interstitial H in amorphous InGaZnO4 of low density (4.75 g/cm³) (168-atom sample no. 7, Fermi level at the conduction band minimum, against ½H2) was studied in r2SCAN (remark: a learned potential made the glass; not checked against measurements; includes a lasting rearrangement of the glass), where its most-stable-site formation energy (charge -1, OH plus two adjacent trapped electrons) equals -0.78 eV.